Simulation summary

cubic In3O8P2 in I-43d, silicon dopant on a phosphorus site (Si_P), substitution level 1/8 / r2SCAN / a 11.16 Å / avg. dopant–NN distance (4 neighbors) 1.644 Å / ΔV/V (per-atom volumes) -0.105 %
NiAs-type BaO in P63/mmc, Ca substituting for Ba, 1 in 18 / PBEsol / ΔE_sub -0.12 eV
AlB2-type scandium diboride in P6/mmm, manganese dopant on a scandium site (Mn_Sc), substitution level 1/8 / r2SCAN (remark: doubtful) / net spin magnetic moment per cell 2.7 Bohr magnetons / maximum spin magnetic moment on a single atom 3.297 Bohr magnetons
orthorhombic BiIn2IrO8 (010) in Cmmm, film 3.5 angstroms in thickness / PBEsol (remark: not the ground state) / magnetization M 0.17 Bohr magnetons per atom
TaWMo4 in Cmmm / MS-PBEl / DOS within ~0.2 eV of E_F 0.471 states/eV per atom
orthorhombic Au3Mn2 in Fmmm, neutral vacancy on the gold sublattice (V_Au) (10-fold site), Mn-rich environment, 30 atoms per supercell / r2SCAN (remark: doubtful: it includes the strain energy of another functional's geometry) / formation enthalpy 0.78 eV
tetragonal Co4Ga3Ge (110) in P4/mmm, film 6.0 angstroms in thickness / PBEsol+DMFT / largest persistent d-electron local moment in the paramagnet 0.352 Bohr magnetons / max. instantaneous d moment 1.439 Bohr magnetons / quasiparticle mass renormalization 1.605
triclinic BBr3Cl2Sc4 in P-1, sulfur dopant on a bromine site (S_Br) (site 1 of 2), substitution level 1/9 / HSE06 / DOS within ~0.4 eV of E_F 0.285 states/eV per atom
tetragonal La4Pt in I4/m, neutral oxygen in an interstitial position (O_i), supercell of 25 atoms / r2SCAN / maximum host-atom displacement Δr_max 0.369 Å
tetragonal AuGa2Pt2 (100) in P4/mbm, film 11.1 angstroms in thickness / r2SCAN+D3(BJ)-ATM / surface formation energy 1.50 J/m²
CsLiPbSe2, thin film exposing the (001) face, about 10 Å thick, orientation given in the ordered crystal's axes, with potassium in place of the outermost cesium / LDA (VWN) / computed E_g^dir 1.605 eV
orthorhombic Cu2GeSeTe2 (100) in Imm2, film 4.2 angstroms in thickness / r2SCAN / mean nearest-neighbor separation 2.397 Å / z_max − z_min of the slab's atomic positions 2.909 Å / minimum nearest-neighbour distance 2.300 Å
orthorhombic Ba6InMg2 (100) in Fmmm, film 9.1 angstroms in thickness / r2SCAN / DOS within ~0.2 eV of E_F 0.990 states/eV per atom
tetragonal Al2Ni in I4/mmm, indium dopant on an aluminum site (In_Al) (10-fold site), substitution level 1/20 / BEEF-vdW / DOS within ~0.4 eV of E_F 0.387 states/eV per atom
Al4P3As in P3m1, Si substituting for As, 1 in 4 / PBEsol+D3(BJ) (remark: doubtful: the moment doesn't fit the electron count, so bands are partly filled on this k-mesh) / computed widest band gap in the vicinity of the Fermi level 0.962 eV / computed energy gap between occupied and unoccupied states 0.000 eV
trigonal Hf6In2N (0001) in P-3m1, film 5.1 angstroms in thickness / HSE06 / DOS within ~0.2 eV of E_F 0.926 states/eV per atom
orthorhombic MoO8Sr4V in Cmmm, neutral vacancy on the oxygen sublattice (v_O) (next to 1 Mo), supercell of 28 atoms / PBEsol / DOS within ~0.4 eV of E_F 0.388 states/eV per atom / spin polarization around the Fermi energy 13.48 % / net spin magnetic moment per cell 1.63 Bohr magnetons / maximum spin magnetic moment on a single atom 0.690 Bohr magnetons
tetragonal AlAu2Ti5 in I4/mmm, neutral aluminum antisite on the titanium site (Al_Ti) (next to 2 Al, 4 Au and 6 Ti), supercell of 32 atoms / PBEsol / DOS within ~0.4 eV of E_F 1.019 states/eV per atom
triclinic Al2As2Ga2PSb in P1 / PBEsol / effective mass of electrons 0.12 m₀
Ru2PtNiAl4 in P4mm, Mn substituting for Ru (14-fold site), 1 in 8 / HSEsol / spin polarization around the Fermi energy -4.81 % / maximum spin magnetic moment on a single atom 3.857 Bohr magnetons
η-AuSn4 in Ccce, (010) surface, 11.8 Å film / r2SCAN / mean nearest-neighbor separation 2.846 Å / z_max − z_min of the slab's atomic positions 8.857 Å / minimum nearest-neighbour distance 2.798 Å
trigonal HfNbS6Zr in P312, free-standing 2D crystal, 4-layer stack / r2SCAN+D3(BJ) / mean nearest-neighbor separation 2.500 Å / out-of-plane distance between the outermost atoms 20.54 Å / mean spacing of neighbouring layers 5.862 Å
orthorhombic I5In4Tl (100) in Immm, film 4.8 angstroms in thickness / HSE03 / VBM depth below vacuum 5.58 eV
monoclinic GaNb5Sb2 in C2/c, neutral niobium antisite on the antimony site (Nb_Sb), 32-atom cell, μ_i = μ_i(pure element) / HSE06 (remark: doubtful: it includes the strain energy of another functional's geometry) / formation enthalpy 1.72 eV